{"formula": "chalcopyrite-type LiPN2", "xc": "TASK", "theoretical excess of the least direct gap over the band gap in TASK [eV]": 0.90}